Calculated properties

With DFT (r2SCAN), we obtain for a Zn atom (bonded to 4 O at 1.91 to 2.06 Å) in a-InGaZnO4 at a low density of 5.53 g/cm³ (defect-free, quenched sample 4) (remark: such values missed their lab check; a learned potential made the glass) a C_Q (e²qQ/h) of ⁶⁷Zn of -9.3 MHz and an EFG asymmetry parameter η of 0.45.